LuSiS [P4/nmm] by SG4 -> mean density of states in a window of roughly ±0.4 eV centred on E_F 0.281 states/eV per atom
tin silicide Sn3Si7 [I-4m2], -1.5% biaxial strain parallel to (001) by HSE06 -> atomic volume 24 Å^3/atom
SNF [P-421c], at 1 GPa by HSE06+D3(BJ) -> calculated E_g 4.8 eV
intermetallic ScZrInGa [P4mm] by OFR2 (remark: doubtful) -> mean Fermi velocity ⟨v_F⟩ 2.559 10⁵ m/s
lithium zirconium selenide Li2ZrSe3 [C2/m] by PBEsol -> average electron effective mass 0.47 m_0
barium strontium cadmium antimonide BaSrCdSb2 [Cm] by PBEsol+D3(BJ) -> atomic volume 33 Å^3/atom
intermetallic YTiAl [P4/nmm] by r2SCAN+SOC -> atomic volume 23 Å^3/atom
intermetallic MnRh [Pmma] by WC (remark: not the ground state; doubtful) -> mean density of states in a window of roughly ±0.2 eV centred on E_F 0.973 states/eV per atom, mean Fermi velocity ⟨v_F⟩ 3.471 10⁵ m/s
MgB2GeN4 [I-42m], +1.2% [100] uniaxial strain by evGW0@r2SCAN -> calculated smallest direct gap 4.628 eV
SrCuO6I [P312], -0.75% [1-100] uniaxial strain by HISS -> lowest zone-center optical phonon frequency (negative if imaginary) 126.4 1/cm
sodium actinium yttrium sulfide Na2AcYS4 [P2/m], P = 6 GPa by r2SCAN -> atomic volume 22 Å^3/atom
SrSe2 [C2/c] by HSE06 -> calculated E_g 1.5 eV
In2Al4P3As3 [P3m1], +2% biaxial strain in the (0001) plane, other dimensions held by PBE0 -> calculated E_g 2.3 eV
rubidium scandium chloride RbSc2Cl7 [Cmmm], -3% biaxial strain parallel to (001) by DD-PBE0 -> calculated smallest direct gap 4.919 eV
TaWSe2Te2 [P3m1] by SCAN -> mean density of states in a window of roughly ±0.2 eV centred on E_F 0.496 states/eV per atom
indium gallium zinc oxide InGaZnO4 [R3m], -2% biaxial strain parallel to (0001) by PBEsol -> atomic volume 11 Å^3/atom
LiRuBr4 [I-4] by r2SCAN+rVV10 (remark: doubtful) -> direction-averaged hole mass m_h (harmonic mean) 2.917 m_0
WTiS2Se2 [P-6m2], at the lattice parameters of WNbS2Se2 by BEEF-vdW (remark: without LO-TO splitting) -> top zone-centre optical mode 399 1/cm
Mg3HgO4 [P-43m] by SevenNet-0 (machine-learned potential) -> compression modulus 107 GPa
Sc6AsPS4 [C2/m] by HSE06 -> ΔE_f -1.9 eV/atom
cadmium zinc selenide CdZn2Se3 [Cc] by MS-B86bl (remark: doubtful: it includes the strain energy of another functional's geometry) -> ΔE_f -0.6 eV/atom
TiZn2Sn [P4/mmm] by PBEsol -> intrinsic resistivity at 300 K 9 μΩ cm
wurtzite GaN [P63mc], +3% biaxial strain in the (10-10) plane by PBEsol -> lowest zone-center optical phonon frequency (negative if imaginary) 135.4 1/cm, mean clamped-ion dielectric constant 6.226, static refractive index n(0) averaged over directions 2.495; vs experiment: unstrained GaN (hexagonal, P63mc): refractive index = 2.4; unstrained GaN (wurtzite, P63mc): electronic permittivity = 5.4
scandium hafnium nitride Sc2HfN [Immm] by BEEF-vdW -> ΔE_f -0.9 eV/atom